Simulation summary

With GW (G0W0@PBE), we obtain for cubic sodium selenoantimonate (pressure: 3 GPa) a theoretical smallest direct gap of 1.815 eV.